Relaxed structures from a DFT study of CH3N(CH3)CH2C(CH3)O adsorbed on Ni-terminated δ-Ni2Si(100) (axes b < a < c) precovered with 15.3 Si per nm²

They can include metastable forms and reference structures, such as a clean host or a free molecule. Learned potentials proposed many of the starting structures, and made any amorphous part.

A slab (C5H11NNi48OSi40), relaxed in rev-vdW-DF2 with the first 32 atoms held:
106
Lattice="10.2355 0 0 -0.551 10.2207 0 0 0 25" pbc="T T F"
Ni 0.311 1.679 6
Ni 7.85 4.234 6
Ni 5.154 6.789 6
Ni 2.457 9.344 6
Ni 4.737 0.949 6.646
Ni 2.041 3.504 6.646
Ni 9.58 6.059 6.646
Ni 6.883 8.614 6.646
Si 9.008 0.055 6.872
Si 6.311 2.61 6.872
Si 3.615 5.165 6.872
Si 0.918 7.72 6.872
Si 2.542 1.332 7.232
Si -0.155 3.887 7.232
Si 7.384 6.443 7.232
Si 4.687 8.998 7.232
Ni 8.507 2.226 7.459
Ni 5.81 4.782 7.459
Ni 3.114 7.337 7.459
Ni 0.417 9.892 7.459
Ni 6.777 0.401 8.104
Ni 4.081 2.956 8.104
Ni 1.384 5.511 8.104
Ni 8.923 8.067 8.104
Ni 0.762 2.154 8.508
Ni 8.3 4.709 8.508
Ni 5.604 7.264 8.508
Ni 2.907 9.819 8.508
Ni 9.268 0.329 9.154
Ni 6.571 2.884 9.154
Ni 3.874 5.439 9.154
Ni 1.178 7.994 9.154
Si 4.999 1.229 9.307
Si 2.301 3.786 9.305
Si 9.852 6.337 9.329
Si 7.148 8.89 9.273
Si 8.789 2.482 9.726
Si 6.054 5.066 9.736
Si 3.359 7.628 9.693
Si 0.689 10.16 9.691
Ni 2.794 1.6 9.909
Ni 0.116 4.167 9.922
Ni 7.657 6.723 9.89
Ni 4.94 9.272 9.896
Ni 7.27 0.858 10.612
Ni 4.499 3.452 10.598
Ni 1.885 6.058 10.705
Ni 9.421 8.598 10.66
Ni 7.84 4.197 10.986
Ni 4.994 6.733 11.117
Ni 0.258 1.512 11.151
Ni 2.307 9.2 11.217
Ni 6.852 8.569 11.521
Ni 4.676 0.886 11.584
Ni 1.98 3.505 11.58
Ni 9.544 5.977 11.598
Si 6.234 2.516 11.868
Si 2.45 1.288 12.13
Si 3.541 5.09 12.062
Si 7.306 6.382 12.105
Si 0.801 7.632 12.056
Si 4.648 8.924 12.115
Si 8.392 10.181 12.086
Si -0.204 3.808 12.166
Ni 5.843 4.69 12.408
Ni 8.421 2.258 12.483
Ni 3.159 7.283 12.852
Ni 0.37 9.915 12.934
Ni 8.804 7.925 13.046
Ni 6.743 0.271 13.094
Ni 3.959 2.899 13.077
Ni 1.229 5.437 13.271
Si 2.501 9.365 13.665
Si 5.118 6.552 13.781
Si 0.066 1.594 13.851
Si 4.67 0.871 14.121
Si 1.831 3.241 14.136
Si 7.515 3.88 14.084
Si 6.69 8.367 14.091
Si 9.138 5.665 14.176
Si 5.264 4.352 14.685
Si 1.866 7.126 14.722
Si 8.084 1.647 14.763
Si 0.132 8.673 14.864
Si 6.492 0.011 15.495
Si 3.784 2.693 15.492
Si 0.613 4.684 15.543
Si 8.411 7.522 15.49
H 2.881 9.484 16.38
H 2.404 0.717 16.513
C 2.044 6.804 16.65
O 1.453 5.482 16.775
H 4.055 6.005 16.757
N 0.838 9.12 16.849
C 2.056 9.946 16.936
H 0.138 0.57 17.191
H 3.945 7.727 17.189
C 3.433 6.755 17.264
C 1.083 7.756 17.426
H 0.103 7.259 17.469
H 9.081 9.208 17.575
C -0.23 9.798 17.627
H 2.359 10.064 17.992
H 3.363 6.479 18.331
H 1.443 7.895 18.464
H 0.086 9.908 18.678

A slab (C5H11NNi48OSi40), relaxed in rev-vdW-DF2 with the first 32 atoms held:
106
Lattice="10.2355 0 0 -0.551 10.2207 0 0 0 25" pbc="T T F"
Ni 0.311 1.679 6
Ni 7.85 4.234 6
Ni 5.154 6.789 6
Ni 2.457 9.344 6
Ni 4.737 0.949 6.646
Ni 2.041 3.504 6.646
Ni 9.58 6.059 6.646
Ni 6.883 8.614 6.646
Si 9.008 0.055 6.872
Si 6.311 2.61 6.872
Si 3.615 5.165 6.872
Si 0.918 7.72 6.872
Si 2.542 1.332 7.232
Si -0.155 3.887 7.232
Si 7.384 6.443 7.232
Si 4.687 8.998 7.232
Ni 8.507 2.226 7.459
Ni 5.81 4.782 7.459
Ni 3.114 7.337 7.459
Ni 0.417 9.892 7.459
Ni 6.777 0.401 8.104
Ni 4.081 2.956 8.104
Ni 1.384 5.511 8.104
Ni 8.923 8.067 8.104
Ni 0.762 2.154 8.508
Ni 8.3 4.709 8.508
Ni 5.604 7.264 8.508
Ni 2.907 9.819 8.508
Ni 9.268 0.329 9.154
Ni 6.571 2.884 9.154
Ni 3.874 5.439 9.154
Ni 1.178 7.994 9.154
Si 5 1.225 9.349
Si 2.305 3.783 9.29
Si 9.848 6.346 9.305
Si 7.148 8.895 9.307
Si 8.792 2.477 9.732
Si 6.045 5.062 9.742
Si 3.361 7.628 9.694
Si 0.683 10.154 9.689
Ni 2.786 1.586 9.927
Ni 0.119 4.175 9.893
Ni 7.652 6.73 9.888
Ni 4.938 9.264 9.934
Ni 7.278 0.842 10.61
Ni 4.48 3.432 10.587
Ni 1.896 6.071 10.701
Ni 9.438 8.613 10.696
Ni 7.849 4.207 10.967
Ni 5.001 6.736 11.115
Ni 0.258 1.493 11.164
Ni 2.279 9.188 11.216
Ni 2 3.514 11.539
Ni 9.53 6.011 11.545
Ni 4.635 0.836 11.64
Ni 6.862 8.558 11.571
Si 6.204 2.479 11.846
Si -0.192 3.828 12.121
Si 3.561 5.144 12.121
Si 7.286 6.372 12.107
Si 0.813 7.626 12.127
Si 8.395 10.177 12.135
Si 2.42 1.303 12.159
Si 4.663 8.86 12.169
Ni 5.835 4.649 12.344
Ni 8.418 2.285 12.432
Ni 3.154 7.314 12.978
Ni 0.347 9.909 13.034
Ni 6.732 0.306 13.092
Ni 3.919 2.938 13.073
Ni 1.246 5.433 13.117
Ni 8.821 7.88 13.097
Si 2.515 9.435 13.627
Si 0.051 1.65 13.844
Si 7.463 4.018 13.974
Si 1.783 3.321 14.14
Si 9.168 5.7 14.117
Si 6.733 8.431 14.124
Si 4.682 0.936 14.161
Si 5.169 4.572 14.571
Si 4.84 6.99 14.55
Si 8.052 1.778 14.697
Si 1.915 6.93 14.97
Si 0.284 8.623 14.983
Si 6.564 0.123 15.522
Si 3.818 2.826 15.479
Si 0.73 4.967 15.522
Si 8.483 7.573 15.526
O 4.394 7.689 16.028
H 1.962 1.035 16.33
H 3.06 9.663 16.263
C 3.038 7.519 16.492
C 2.571 8.936 16.925
N 1.093 9.229 16.872
H 0.349 0.672 17.023
C 1.425 0.458 17.094
H 3.517 5.57 17.307
C 3.096 6.527 17.65
H 0.377 7.406 17.706
C 0.378 8.479 17.934
H 9.574 8.823 17.983
H 2.916 9.152 17.957
H 1.799 0.756 18.088
H 2.109 6.315 18.083
H 3.754 6.93 18.439
H 0.877 8.655 18.901

A slab (C5H11NNi48OSi40), relaxed in rev-vdW-DF2 with the first 32 atoms held:
106
Lattice="10.2355 0 0 -0.551 10.2207 0 0 0 25" pbc="T T F"
Ni 0.311 1.679 6
Ni 7.85 4.234 6
Ni 5.154 6.789 6
Ni 2.457 9.344 6
Ni 4.737 0.949 6.646
Ni 2.041 3.504 6.646
Ni 9.58 6.059 6.646
Ni 6.883 8.614 6.646
Si 9.008 0.055 6.872
Si 6.311 2.61 6.872
Si 3.615 5.165 6.872
Si 0.918 7.72 6.872
Si 2.542 1.332 7.232
Si -0.155 3.887 7.232
Si 7.384 6.443 7.232
Si 4.687 8.998 7.232
Ni 8.507 2.226 7.459
Ni 5.81 4.782 7.459
Ni 3.114 7.337 7.459
Ni 0.417 9.892 7.459
Ni 6.777 0.401 8.104
Ni 4.081 2.956 8.104
Ni 1.384 5.511 8.104
Ni 8.923 8.067 8.104
Ni 0.762 2.154 8.508
Ni 8.3 4.709 8.508
Ni 5.604 7.264 8.508
Ni 2.907 9.819 8.508
Ni 9.268 0.329 9.154
Ni 6.571 2.884 9.154
Ni 3.874 5.439 9.154
Ni 1.178 7.994 9.154
Si 4.997 1.221 9.3
Si 2.308 3.78 9.305
Si 9.851 6.345 9.302
Si 7.143 8.897 9.303
Si 8.792 2.473 9.748
Si 6.036 5.089 9.749
Si 3.356 7.621 9.681
Si 0.696 10.148 9.688
Ni 2.796 1.589 9.932
Ni 0.116 4.171 9.886
Ni 7.657 6.733 9.887
Ni 4.926 9.259 9.934
Ni 7.26 0.841 10.596
Ni 4.489 3.477 10.606
Ni 1.885 6.043 10.672
Ni 9.448 8.599 10.7
Ni 7.814 4.212 10.983
Ni 0.281 1.449 11.178
Ni 4.897 6.748 11.207
Ni 2.339 9.183 11.167
Ni 9.527 6.013 11.548
Ni 6.821 8.552 11.547
Ni 4.699 0.911 11.576
Ni 1.986 3.44 11.552
Si 6.242 2.548 11.84
Si 10.028 3.81 12.1
Si 3.466 5.125 12.143
Si 7.298 6.391 12.101
Si 0.851 7.622 12.113
Si 8.401 10.139 12.106
Si 2.492 1.209 12.181
Si 4.574 8.943 12.192
Ni 8.435 2.234 12.401
Ni 5.811 4.722 12.424
Ni 0.441 9.829 12.982
Ni 6.76 0.258 13.072
Ni 3.947 2.933 13.084
Ni 1.238 5.41 13.081
Ni 3.053 7.429 13.125
Ni 8.809 7.903 13.117
Si 0.128 1.575 13.776
Si 5.067 6.608 13.814
Si 7.51 3.884 13.992
Si 4.745 0.934 14.073
Si 1.811 3.281 14.113
Si 9.137 5.631 14.075
Si 6.691 8.368 14.133
Si 2.447 9.554 14.159
Si 8.151 1.663 14.674
Si 5.254 4.387 14.697
Si 1.755 6.946 15.001
Si 0.033 8.598 15.02
Si 6.576 0.105 15.486
Si 3.783 2.704 15.505
Si 0.709 4.898 15.459
Si 8.349 7.381 15.547
O 2.16 9.995 15.797
H 3.946 8.859 16.399
H 0.531 1.197 16.517
C 1.001 9.503 16.475
H 4.523 7.171 16.606
N 2.456 7.437 16.959
C 3.852 7.95 16.995
C 0.855 0.411 17.215
H 3.135 5.496 17.484
C 1.466 8.444 17.488
H 10.196 0.039 17.74
H 0.589 7.883 17.848
H 1.426 5.819 17.888
C 2.432 6.253 17.858
H 1.538 0.872 17.951
H 4.132 8.184 18.037
H 1.939 8.941 18.358
H 2.734 6.567 18.871
